compound  theory  remark  bond dissociation energy at 0 K [eV]
gas-phase dissociation AsH(vinyl) → AsH + C2H3  CCSD(T)//ωB97X-D3(BJ)  not checked against measurements  2.94
the gas-phase dissociation Ru(CO)3(NMe3) → Ru(CO)2(NMe3) + CO  ωB97M-V//ωB97X-D3(BJ)  not checked against measurements  1.54